Q: What does r²SCAN+D4 give for (H2OCl)(SO3Cl) (Cm)?
A: The magnetic moment is 0.00 μ_B/atom.

Task: estimate the DFT (r2SCAN) result for GaPd2Pa (Pnma).
Answer: magnetic moment 0.00 μ_B/atom

Q: What does DFT (r2SCAN) give for CeLi2As2 (P-3m1)?
A: The magnetic moment is 0.00 μ_B/atom.

Q: What does PBE0 give for cubic perovskite CsHgF3 (Pm-3m)?
A: The magnetic moment is 0.00 μ_B/atom.

Task: estimate the DFT (r2SCAN) result for MnCa3N3 (Cmcm).
Answer: magnetic moment 0.00 μ_B/atom

Q: What does r²SCAN+U give for FeSiO4H2 (Pm)?
A: The magnetic moment is 0.00 μ_B/atom.

Task: estimate the DFT (r2SCAN) result for MgFe2Al5 (Pnnm).
Answer: magnetic moment 0.37 μ_B/atom

Q: What does hybrid DFT (HSE06) give for NaCsI2 (P4/nmm)?
A: The magnetic moment is 0.00 μ_B/atom.

Q: What does HSEsol give for AgNaS (Cmcm)?
A: The magnetic moment is 0.00 μ_B/atom.

Q: What does DFT (r2SCAN) give for CuThCl6 (C2)?
A: The magnetic moment is 0.00 μ_B/atom.

Q: What does DFT (r2SCAN) give for MoRhAs (Pnma)?
A: The magnetic moment is 0.00 μ_B/atom.

Task: estimate the DFT (r2SCAN) result for TiNa2F6 (Fddd).
Answer: magnetic moment 0.00 μ_B/atom

Q: What does r²SCAN+U give for V2LiO4 (P4_1)?
A: The magnetic moment is 0.43 μ_B/atom.

Task: estimate the DFT (r2SCAN) result for K2Np3O10 (I4/mmm).
Answer: magnetic moment 0.00 μ_B/atom

Task: estimate the r²SCAN+rVV10 result for OsThC6 (P6/mmm).
Answer: magnetic moment 0.00 μ_B/atom

Q: What does DFT (r2SCAN) give for MnFe2S4 (Pmn21)?
A: The magnetic moment is 0.00 μ_B/atom.

Q: What does DFT (r2SCAN) give for ZrYAsSe (R3m)?
A: The magnetic moment is 0.00 μ_B/atom.

Task: estimate the DFT (r2SCAN) result for TiZrC2 (R-3m).
Answer: magnetic moment 0.00 μ_B/atom

Q: What does r²SCAN+rVV10 give for PdI2Br (Fddd)?
A: The magnetic moment is 0.00 μ_B/atom.

Task: estimate the DFT (r2SCAN) result for AlAuDy (Pnma) (remark: 4f moments left out).
Answer: magnetic moment 0.00 μ_B/atom

Q: What does DFT-PBE give for CuLuO2 (P6_3/mmc)?
A: The magnetic moment is 0.00 μ_B/atom.

Q: What does DFT (r2SCAN) give for ReFeLa2N5 (P4/mcc)?
A: The magnetic moment is 0.24 μ_B/atom.

Q: What does DFT (r2SCAN) give for PdTh2O5 (C2/m)?
A: The magnetic moment is 0.00 μ_B/atom.

Q: What does r²SCAN+rVV10 give for V2KS4 (P2/m) (remark: the magnetic order is undecided)?
A: The magnetic moment is 0.43 μ_B/atom.

Q: What does DFT-PBE give for PtPd2Rb6 (P-3m1)?
A: The magnetic moment is 0.00 μ_B/atom.

Task: estimate the DFT-PBE result for Ba2LuTaO6 (Fm-3m).
Answer: magnetic moment 0.00 μ_B/atom

Task: estimate the r²SCAN+U+rVV10 result for Fe2KF6 (P-31c).
Answer: magnetic moment 0.00 μ_B/atom

Task: estimate the r²SCAN+U result for VLi6Cl8 Suzuki phase.
Answer: magnetic moment 0.00 μ_B/atom

Task: estimate the r²SCAN+U+rVV10 result for CoICl (I2_12_12_1).
Answer: magnetic moment 0.00 μ_B/atom

Q: What does HSE06+D3 give for chalcopyrite InAgSe2?
A: The magnetic moment is 0.00 μ_B/atom.

Task: estimate the DFT-PBEsol result for LaCo4Tl4 (I4/m) (remark: the magnetic order is undecided).
Answer: magnetic moment 0.00 μ_B/atom

Q: What does r²SCAN+rVV10 give for V2BrCl3 (Pmmn)?
A: The magnetic moment is 0.00 μ_B/atom.